Computed values

Fe5Al6 [Immm] | r2SCAN meta-GGA | spin polarisation of the current, negative for the minority spin 0.00 % | lowest plasma frequency of any direction 1.62 eV | highest plasma frequency of any direction 2.85 eV | resistivity times mean free path 29.5 10⁻¹⁶ Ω m² | resistivity times mean free path, along the best axis 18.4 10⁻¹⁶ Ω m² | resistivity times mean free path, along the worst axis 53.2 10⁻¹⁶ Ω m²
Ba5Ga6O14 [Cmc21], interstitial C | r2SCAN meta-GGA | change of the cell's net moment with one C atom added 0.00 μB
LaSn2 [Cmmm] | r²SCAN+rVV10 | density 7.17 g/cm³ | energy above competing phases 15 meV/atom | cohesive energy 4.47 eV/atom | states at Fermi level 0.46 per eV per atom
Sr8Cu7HgF32 [Immm] | r²SCAN+U | volume 14.4 Å³ per atom
Ti5Sn2N3 [R-3m], (01-15) surface | r²SCAN+rVV10 | work function 3.84 eV
ScPd6Si4 [P-6m2] | r2SCAN meta-GGA | energy of formation -0.76 eV per atom
NiCd4Zn3Sn8Sb16 [I-4] | r²SCAN+rVV10 | density 5.79 g/cm³ | energy above competing phases 38 meV/atom | cohesive energy 2.78 eV/atom | states at Fermi level 0.16 per eV per atom
HfCuSi2 [P4/nmm] | DFT (PBEsol) | density 8.37 g/cm³ | energy above competing phases 4 meV/atom | states at Fermi level 0.38 per eV per atom
Na3TlAg2O6 [C2/m] | r²SCAN+rVV10 | shear modulus 38 GPa | Young's modulus 99 GPa
Cs16OF15 [R-3m] | r2SCAN meta-GGA (remark: the magnetic order is undecided) | net moment 0.03 μB per atom
BaTaO3 [Pm-3m], (110) surface | r²SCAN+rVV10 | work function 3.27 eV
Mg2HgS3 [Cmc21] | r2SCAN meta-GGA | energy of formation -1.17 eV per atom
Sr3Ti2O6 [I4/mmm], neutral O vacancy | r²SCAN+rVV10 | change of the net moment by a vacancy 0.68 μB
Sc2SbTe(10-10) surface [P63/mmc] | RPBE | adsorption energy of CO by RPBE -0.72 eV
LiCu47Sn16 [Cm], dilute Li solute | r2SCAN meta-GGA | heat of solution of the dopant -0.57 eV | heat of solution of the dopant at saturation 0.23 eV | change of volume by one atom of the dopant 0.9 Å³ | binding energy of the dopant with a vacancy 0.02 eV
Ti6C [P-31c], NSP calculation | r2SCAN meta-GGA | energy of formation -0.26 eV per atom
SnSbTe3 [R3m] | r²SCAN+rVV10 | bulk modulus 32 GPa
Mg4ZnO5 [C2/m] | HSE06 hybrid DFT | complexity factor of the electrons in HSE06 1 | electron mass in HSE06, in the lightest direction 0.35 mₑ | electron mass in HSE06, in the heaviest direction 0.36 mₑ | assured complexity factor of the electrons in HSE06 1 | assured density-of-states mass of the electrons in HSE06 0.35 mₑ | least vertical distance from the electrons' band to the next, near its edge, in HSE06, up to 5 eV 4.22 eV
rubidium carbonate [P21/c] | r²SCAN+rVV10 | bulk modulus 31 GPa
TmFe4Si2 [Pnnm], NSP calculation | r2SCAN meta-GGA | density 8.38 g/cm³ | states at Fermi level 1.446 per eV per atom
MgZnSeS [P3m1], point defect Ge_Se | r²SCAN, against HSE06's band edges | defect's donor level, below the conduction-band bottom 2.12 eV | defect's acceptor level, above the valence-band top 1.66 eV | defect's deepest level, from the nearer band edge 1.42 eV
SmBi2O4Br [P4/mmm], point defect Pb_Bi | r²SCAN, against HSE06's band edges (remark: 4f levels left out) | defect's deepest level, from the nearer band edge 0.68 eV | dopant acceptor level above the valence-band top 0.68 eV
Ba3ScBi3 [Cmce], point defect Ag_Sc | the study of a defect (r²SCAN+rVV10, along one configuration coordinate) | width of the defect's emission band at half its height, at 300 K 0.22 eV | defect's Huang-Rhys factor 15.0
Ta4BeAl [P4/mcc] | r2SCAN meta-GGA | energy of formation -0.24 eV per atom